compound	space group	case	theory	remark	result
inverse perovskite Sc₃AlC	-	neutral antisite Al on the C sublattice, 40-atom cell	vdW-DF-C09	-	density of states N(E) averaged over approximately EF ± 0.4 eV 0.507 states/eV per atom
cubic Laves phase LuAl₂	#227	neutral interstitial H, 24-atom cell	r2SCAN meta-GGA	-	density of states N(E) averaged over approximately EF ± 0.4 eV 0.417 states/eV per atom
fluorite-type lutetium dihydride	-	Ti atom occupying a Lu lattice site, 1 in 8	DFT (PBEsol)	-	density of states N(E) averaged over approximately EF ± 0.4 eV 0.213 states/eV per atom
ordered Hf₀.₆Zr₀.₄N	#12	neutral vacant Hf site (site 2 of 2), 30-atom cell	DFT (PBEsol)	-	density of states N(E) averaged over approximately EF ± 0.4 eV 0.244 states/eV per atom
BaMg2Zn2Si3	P-4m2	neutral Zn vacancy, 32-atom cell	PBE+D3(BJ)	-	density of states N(E) averaged over approximately EF ± 0.4 eV 0.235 states/eV per atom
ordered Ta₀.₅Nb₀.₅C	#166	W atom occupying a Nb lattice site, 1 in 7	optB88-vdW	-	density of states N(E) averaged over approximately EF ± 0.4 eV 0.349 states/eV per atom
CuRh₂Se₄	#141	As atom occupying a Se lattice site, 1 in 16	DFT (PBEsol)	-	density of states N(E) averaged over approximately EF ± 0.4 eV 0.374 states/eV per atom
Ge₃C	#115	Ga atom occupying a Ge lattice site (site 2 of 4), 8.33% Ga	GFN1-xTB (tight binding)	-	density of states N(E) averaged over approximately EF ± 0.4 eV 0.141 states/eV per atom
GaBSb2	R3m	Ge substituting for Ga, 14.3% Ge	DFT (PBEsol)	doubtful	density of states N(E) averaged over approximately EF ± 0.4 eV 0.169 states/eV per atom
PtCuAl4	I422	neutral Al-on-Pt antisite, 24-atom cell	DFT (PBE)	-	density of states N(E) averaged over approximately EF ± 0.4 eV 0.363 states/eV per atom
NbWCN	#156	-	DFT (PBE)	-	density of states N(E) averaged over approximately EF ± 0.4 eV 0.264 states/eV per atom
TiW	Cmmm	Hf substituting for Ti, 25% Hf	DFT (PBEsol)	-	density of states N(E) averaged over approximately EF ± 0.4 eV 1.172 states/eV per atom
4H-Ag	P63/mmc	Pt substituting for Ag (site 1 of 2), 25% Pt	BLYP	-	density of states N(E) averaged over approximately EF ± 0.4 eV 0.373 states/eV per atom
CsCl-type MnZn	-	neutral vacant Mn site, 32-atom cell	DFT (PBE)	-	density of states N(E) averaged over approximately EF ± 0.4 eV 0.589 states/eV per atom; spin polarization around the Fermi energy -6.36 %; total magnetization of the cell 4.006 Bohr magnetons; max. atomic spin moment ms 3.583 Bohr magnetons
Pt₄Se₄Te₃S	#156	-	vdW-DF2	-	density of states N(E) averaged over approximately EF ± 0.4 eV 0.299 states/eV per atom
Y3Hf3CoHg2	Amm2	neutral Y-on-Hf antisite (next to 2 Co), 27-atom cell	DFT (PBEsol)	-	density of states N(E) averaged over approximately EF ± 0.4 eV 1.125 states/eV per atom
PdZn	#166	neutral vacant Zn site, 32-atom cell	DFT-LDA	-	density of states N(E) averaged over approximately EF ± 0.4 eV 0.392 states/eV per atom
MnCo2Ge	Fm-3m	Ni substituting for Co, 25% Ni	PW91	-	density of states N(E) averaged over approximately EF ± 0.4 eV 0.549 states/eV per atom; total magnetization of the cell 10.05 Bohr magnetons; max. atomic spin moment ms 3.117 Bohr magnetons
Si₄GeC₃	#215	Sn atom occupying a Si lattice site, 1 in 16	optB88-vdW	doubtful	density of states N(E) averaged over approximately EF ± 0.4 eV 0.101 states/eV per atom
ordered Ta₀.₅Nb₀.₅Co₂	#216	-	DFT (PBEsol)	-	density of states N(E) averaged over approximately EF ± 0.4 eV 1.457 states/eV per atom
C14 SrMg2	P63/mmc	Hf substituting for Sr, 1 in 12	DFT (PBE)	-	density of states N(E) averaged over approximately EF ± 0.4 eV 0.771 states/eV per atom
Sr₂TiNbO₆	#225	-	DFT (PBE)	-	density of states N(E) averaged over approximately EF ± 0.4 eV 0.205 states/eV per atom
HfZr₂N₃	#71	O atom occupying a N lattice site (site 1 of 2), 16.7% O	AM05	-	density of states N(E) averaged over approximately EF ± 0.4 eV 0.345 states/eV per atom
BaPt₅	#191	-	DFT (PBEsol)	doubtful: the average over energy may be far from the value at the Fermi level itself, and can even change the other way	density of states N(E) averaged over approximately EF ± 0.4 eV 0.700 states/eV per atom
ScV₂N₂Br	#187	-	DFT (PBEsol)	-	density of states N(E) averaged over approximately EF ± 0.4 eV 0.709 states/eV per atom
NbWS₂Te₂	#187	neutral antisite S on the Te sublattice, 24-atom cell	PBE+D3(BJ)	doubtful	density of states N(E) averaged over approximately EF ± 0.4 eV 0.510 states/eV per atom
ordered Ta₀.₆Nb₀.₄N	#38	-	DFT-LDA	-	density of states N(E) averaged over approximately EF ± 0.4 eV 0.115 states/eV per atom
ScNbSi	#69	Al atom occupying a Si lattice site, 8.33% Al	DFT (PBEsol)	-	density of states N(E) averaged over approximately EF ± 0.4 eV 0.665 states/eV per atom
IrSn₂	#225	-	optB88-vdW	-	density of states N(E) averaged over approximately EF ± 0.4 eV 0.445 states/eV per atom
TiGeSi	#22	neutral vacant Ti site (next to 4 Ge and 6 Si), 36-atom cell	AM05	-	density of states N(E) averaged over approximately EF ± 0.4 eV 0.433 states/eV per atom
HfTi₅N₆	#10	-	LAK	-	density of states N(E) averaged over approximately EF ± 0.4 eV 0.413 states/eV per atom
ordered AlAs₀.₇₅P₀.₂₅	#221	-	DFT (PBE)	-	density of states N(E) averaged over approximately EF ± 0.4 eV 0.364 states/eV per atom; G_VRH 34.92 GPa; Young's modulus (Voigt–Reuss–Hill average) 92.21 GPa; ΔH_mix relative to AlAs (Fm3̄m) and AlP (Fm3̄m) 15.25 meV/atom; isotropic Poisson ratio (VRH) 0.320; speed of sound (longitudinal, polycrystalline) 5.633 km/s